First-principles data

We ran HISS on Nb5Cr (space group Cmmm) (at 5 GPa) and found that its calculated energy gap is 0.00 eV.